Computed values

## ScIn3O3 in P31m, #157
r²SCAN results
atomic volume: 16.9 Å³ per atom